Calculated properties

1. gaseous InCl3(thf), name: trichloro(tetrahydrofuran)indium: G0W0@ωB97X-D3(BJ)//ωB97X-D3(BJ) (remark: not checked against measurements) binding energy of occupied level 20 (counted from the highest, with levels of like energy grouped) 25.4 eV, binding energy of occupied level 21 (counted from the highest, with levels of like energy grouped) 25.6 eV, binding energy of occupied level 22 (counted from the highest, with levels of like energy grouped) 25.8 eV, binding energy of occupied level 23 (counted from the highest, with levels of like energy grouped) 26.3 eV, binding energy of occupied level 24 (counted from the highest, with levels of like energy grouped) 33.4 eV
2. gaseous Mg(OH)(dmap), name: (1-dimethylamino-2-propoxo)(hydroxo)magnesium: G0W0@ωB97X-D3(BJ)//ωB97X-D3(BJ) (remark: not checked against measurements) binding energy of occupied level 20 (counted from the highest, with levels of like energy grouped) 23.8 eV, binding energy of occupied level 21 (counted from the highest, with levels of like energy grouped) 24.1 eV, binding energy of occupied level 22 (counted from the highest, with levels of like energy grouped) 28.5 eV, binding energy of occupied level 23 (counted from the highest, with levels of like energy grouped) 28.8 eV, binding energy of occupied level 24 (counted from the highest, with levels of like energy grouped) 29.7 eV